Task: estimate the r2SCAN+rVV10//rev-vdW-DF2 result for CH3N(ads) on HfN(100) with Hf/N termination (remark: the same calculation in rev-vdW-DF2 missed its lab check; the program warned about an electronic state).
Answer: formation energy w.r.t. CH4(g) + NH3(g) + H2(g) 0.57 eV

Task: estimate the rev-vdW-DF2 result for Rh(CH3CH(CH2)CH3)Cl2/RhAl(110) (Al/Rh-terminated) (remark: this method missed its lab check).
Answer: ΔE_f [Rh(s), CH4(g), HCl(g), H2(g) reference] 0.81 eV

Task: estimate the RPBE//rev-vdW-DF2 result for CH3C(C)CH2 adsorbed on Rh(111) (remark: the same calculation in rev-vdW-DF2 missed its lab check).
Answer: formation energy ΔE_f with respect to gaseous CH4 and H2 4.39 eV

Q: What does r2SCAN+rVV10//rev-vdW-DF2 give for ring-closed CCCHCHCH adsorbed on the aluminum-terminated (100) face of RuAl (remark: the same calculation in rev-vdW-DF2 missed its lab check)?
A: The formation energy ΔE_f with respect to gaseous CH4 and H2 is 6.35 eV.

Task: estimate the r2SCAN meta-GGA result for V_O near the a-Al2O3/a-InGa3Zn2O8 interface (3.9 Å from interface 2 in a-InGa3Zn2O8, coordinated by 2 Ga and 1 Zn, E_F at the a-InGa3Zn2O8 VBM, chemical potential referenced to O2 molecules) (remark: one site in one model; not checked against measurements).
Answer: E_form(q = +1) 2.86 eV and E_form(q = 0) 3.91 eV

Task: estimate the optB88-vdW//rev-vdW-DF2 result for CHCHCH on Co(0001) (remark: the same calculation in rev-vdW-DF2 missed its lab check).
Answer: formation energy ΔE_f with respect to gaseous CH4 and H2 3.00 eV

Q: What does HSE06 hybrid DFT give for interstitial hydrogen near the interface of SiO2 with Si0.75Ge0.25(001) pseudomorphically strained to Si (6.8 Å into the Si0.75Ge0.25 from interface 2, bonded to 1 Ge + 1 Si at charge +1, bonded to 1 Si at charge -1, Fermi level at the VBM of Si0.75Ge0.25, against H2 molecules) (remark: one site in one model; not checked against measurements)?
A: The E_form(q = +1) is 1.11 eV and the E_form(q = 0) is 1.77 eV.

Q: What does RPBE//rev-vdW-DF2 give for Mo(N(CH3)2)3 adsorbed on Mo(111) (remark: the same calculation in rev-vdW-DF2 missed its lab check)?
A: The ΔE_f [Mo(s), CH4(g), NH3(g), H2(g) reference] is 5.39 eV.

Q: What does rev-vdW-DF2 give for the SiI2N(C(CH3)(NCH(CH3)2))(CH(CH3)2) adsorbate on CoSi2(111) with silicon termination (remark: this method missed its lab check)?
A: The formation energy against CH4(g), NH3(g), SiH4(g), HI(g) and H2(g) is 2.87 eV.

Q: What does HSE06 (relaxed in HSE06) give for one N atom replacing one O atom in amorphous In-Ga oxide (In:Ga atomic ratio 1:2) (on O site, pre-defect bond distances to Ga/In/In = 1.84/2.11/2.19 Å, E_C − E_F = 0, w.r.t. ½N2 and ½O2) (remark: a learned potential made the glass; not checked against measurements, and a related check on crystals missed; one site in one model; includes a lasting rearrangement of the glass)?
A: The E_form, charge state +1 is 5.32 eV.

Q: What does r2SCAN+rVV10//rev-vdW-DF2 give for SiH3SiH2 adsorbed on a NiSi(111) surface terminated by nickel and silicon and already carrying 1.9 cyclopentadienyl ligands per square nanometer (lateral cell area: 1.54 nm²) (remark: the same calculation in rev-vdW-DF2 missed its lab check on clean surfaces)?
A: The formation energy ΔE_f with respect to gaseous SiH4 and H2 is -1.11 eV.

Q: What does DD-PBE0 give for an interstitial O2 in amorphous InGaZnO_x (In:Ga:Zn = 1:2:1) (for E_F at the CB minimum and a reservoir of O2 gas, at the edge of a void where it settles at charge 0 as triplet O2, one O having zero metal coordination and its partner attached to Zn at 2.46 Å) (remark: a learned potential made the glass; not checked against measurements, and a related check on crystals missed; without dispersion; one site in one model)?
A: The E_form, charge state 0 is 0.64 eV, the E_form, charge state -1 is -0.36 eV and the E_form, charge state -2 is -1.41 eV.

Task: estimate the RPBE//rev-vdW-DF2 result for Cp adsorbed on Al-terminated θ-CuAl2(001) precovered with 10.9 Al per nm² (lateral cell area: 1.46 nm²) (remark: the same calculation in rev-vdW-DF2 missed its lab check on clean surfaces).
Answer: formation energy ΔE_f with respect to gaseous CH4 and H2 6.23 eV and change in adsorbate binding energy from the clean surface (positive = weakened, negative = strengthened) -0.03 eV

Task: estimate the r2SCAN meta-GGA result for nitrogen vacancy near the Si3N4/Si(001) interface (2.3 Å into a-Si3N4 from interface 2, 3 Si neighbors, E_F = E_VBM(Si), N2 molecule reference) (remark: one site in one model; includes a wider rearrangement of the stack; not checked against measurements).
Answer: E_form(q = +1) 3.11 eV

Task: estimate the RPBE//rev-vdW-DF2 result for COOH on Si-terminated NbSi2(10-12) (remark: the same calculation in rev-vdW-DF2 missed its lab check).
Answer: formation energy w.r.t. H2O(g) + CH4(g) + H2(g) 2.09 eV

Task: estimate the rev-vdW-DF2 result for CHNH on Ir(111) (remark: this method missed its lab check).
Answer: formation energy w.r.t. CH4(g) + NH3(g) + H2(g) 0.83 eV